DFT results

r2SCAN+rVV10 predicts that the reaction O-H* + MoCl5 → O-MoCl4* + HCl at a full inhibitor layer of butylphosphonic acid (bound by BuPO3H2 + OH* → PC4H10O3* + H2O; 3.4 per nm²) on amorphous SiO2 with 4.1 OH/nm² (cell footprint 1.45 nm²) (remark: not checked against measurements; a higher saddle may lie on the way; from a constrained structure, not a true saddle; one patch of a glass that a learned potential made; the slab has a lower form) has a transition-state level, with the zero of energy at the separated reactants of 2.22 eV, an activation barrier relative to the adsorbed state of 3.02 eV and a transition-state energy difference between the inhibited and uninhibited surfaces (inhibited − uninhibited, each at its best site) of 2.63 eV.